compound & system & theory & remark & result \\
\hline
SiO$_2$(101) (α-cristobalite, 4.9 single silanols/nm²) & reaction O-SiHCl2* + NH2 → O-SiCl2* + NH3 (hydrogen abstraction by a radical; following O-H* + SiHCl3 → O-SiHCl2* + HCl; the grafted Si is bonded to one O of the surface), simulation cell of area 1.63 nm² & r2SCAN+rVV10 & - & top of the slab's occupied states referenced to vacuum after the step once any gaseous product has left -6.32 eV; vacuum-referenced LUMO level of the slab after the step and desorption of any gaseous product -3.73 eV; change in outward dipole moment per cell from the pre-reaction to the post-reaction surface (any gaseous product removed) -0.05 e Å \\
(2×1)-reconstructed Si(001) slab with the remaining surface sites capped by Cl atoms & reaction C2H4(g) → C2H4* (addition to dangling bonds; one C atom bonds to each site) at the two atoms of one dimer (bare Si and bare Si), simulation cell of area 2.36 nm² & r2SCAN+rVV10 & its k-points omit Γ, so the gap may be too wide & position of the slab's highest filled level on the vacuum scale prior to the reaction step -6.06 eV; E$_{LUMO}$ of the slab vs. vacuum (before the step) -4.90 eV \\
(0001) surface of β-Si$_3$N$_4$ covered with 6.0 F/nm² and 6.0 NH/nm² & cell area 1.50 nm² & HSE06-D3(BJ)//r2SCAN+rVV10 & one edge is a state of the slab's back & highest occupied state of the slab relative to the vacuum level -6.92 eV; conduction band minimum of the slab relative to vacuum -1.87 eV \\
a-HfO$_2$ with a surface OH coverage of 6.7 per nm² & inhibitor layer of pinacolborane (bound by HBpin + H* → BC6H12O2* + H2), 1.19 nm² supercell, coverage of 0.8 molecules/nm² & r2SCAN+rVV10 & one patch of a glass that a learned potential made; sensitive to the site & slab HOMO energy vs. vacuum -5.56 eV; conduction band minimum of the slab relative to vacuum -1.26 eV \\